Computed values

CuNb (11-20) surface [#194], 4.0 Å thick film by GGA-PBE -> electronic density of states near the Fermi level (within about 0.2 eV) 1.029 states/eV per atom
CsLi2Cl3 [Cmcm], Zn substituting for Li, 1 in 8 by GGA-PBEsol -> total spin magnetic moment of the cell 1 μ_B, maximum site-projected spin moment 0.325 μ_B
SnGe₅ (110) surface [#12], H-capped slab of thickness 7.9 Å by LAK -> CBM depth below vacuum 3.2 eV
MgBe3O4 [Cm], (010) surface, 4.3 Å film by GGA-PBE -> VBM depth below vacuum 5.7 eV